Computed values

MoO2I2 adsorbed on Mo(321) precovered with 5.4 Si per nm², 1.11 nm² cell by rev-vdW-DF2 (remark: it may split as it lands) -> shortest bond from adsorbate Mo to surface Mo 2.55 Å, shortest bond from adsorbate Mo to surface Si 2.89 Å, shortest bond from adsorbate I to surface Mo 2.85 Å, shortest bond from adsorbate O to surface Si 1.68 Å, shortest bond from adsorbate O to surface Mo 2.18 Å, longest Mo-I bond length within the adsorbate 2.83 Å